{"compound": "InS", "space_group": "R-3m", "system": "sheet, 3 layers", "method": "r2SCAN+D3(BJ)-ATM+SOC", "computed band gap [eV]": 1.55, "experiment": "bulk InS (orthorhombic, Pnnm): band gap = 2.07 eV (4.2 K)"}
{"compound": "tetragonal CaCu2Al2", "space_group": "I4/mmm, no. 139", "method": "LDA", "remark": "doubtful", "density of states within about 0.2 eV of the Fermi level [states/eV per atom]": 0.458}
{"compound": "orthorhombic Ir3Ni3GeSi5", "space_group": "Pmm2, no. 25", "method": "MACE-MPA-0 (machine-learned potential)", "shear modulus (Hill average) [GPa]": 63.81, "Young's modulus (Hill average) [GPa]": 170.4, "highest zone-centre vibration of the computed cell [cm⁻¹]": 346.9, "Poisson's ratio (Hill average)": 0.335, "longitudinal speed of sound in a polycrystal [km/s]": 4.994, "transverse speed of sound in a polycrystal [km/s]": 2.486}
{"compound": "monoclinic Rb2VF2Cl4", "space_group": "C2/m, no. 12", "system": "sulfur-on-chlorine substitution (site 1 of 2), on 1 of 16 sublattice sites", "method": "r2SCAN+D3(BJ)-ATM", "remark": "doubtful: it includes the strain energy of another functional's geometry", "substitution energy [eV]": 2.09}
{"compound": "Heusler VNi2Al", "system": "tin-on-aluminum substitution, on 1 of 8 sublattice sites", "method": "GGA-PBEsol", "substitution energy [eV]": 0.88}
{"compound": "monoclinic MgTiTa2O8", "space_group": "C2, no. 5", "system": "neutral antisite titanium on the tantalum sublattice (8-fold site), relative to the pure elements, supercell of 24 atoms", "method": "r2SCAN+D3(BJ)", "remark": "doubtful: it includes the strain energy of another functional's geometry", "formation energy [eV]": 2.69}
{"compound": "orthorhombic LaBiO2IBr", "space_group": "Imm2, no. 44", "method": "r2SCAN+rVV10", "electron effective mass [electron masses]": 0.29}
{"compound": "orthorhombic MnCoAlB2", "space_group": "Amm2, no. 38", "method": "r²SCAN", "density of states within about 0.2 eV of the Fermi level [states/eV per atom]": 0.509, "shear modulus (Hill average) [GPa]": 138.7, "Young's modulus (Hill average) [GPa]": 347.6, "Poisson's ratio (Hill average)": 0.253, "longitudinal speed of sound in a polycrystal [km/s]": 8.324, "transverse speed of sound in a polycrystal [km/s]": 4.785}
{"compound": "Mg2Hg8S2Te7Se", "space_group": "Pm", "method": "r²SCAN", "volume [Å³ per atom]": 32.5}
{"compound": "tetragonal RbMgH2F", "space_group": "P4/mmm, no. 123", "system": "neutral vacancy on the magnesium sublattice, relative to the pure elements, supercell of 40 atoms", "method": "HSE", "remark": "doubtful: it includes the strain energy of another functional's geometry", "formation energy [eV]": 6.84}
{"compound": "rhombohedral Sc4Rh2AuCu (10-10) surface", "space_group": "R-3m, no. 166", "system": "d_slab = 6.6 Å", "method": "rev-vdW-DF2", "remark": "doubtful: it includes the strain energy of another functional's geometry", "surface energy [J/m²]": 1.66}
{"compound": "Sr2SeBr2", "space_group": "R-3m", "system": "sheet, 1 layer", "method": "rVV10", "computed smallest direct gap [eV]": 3.608}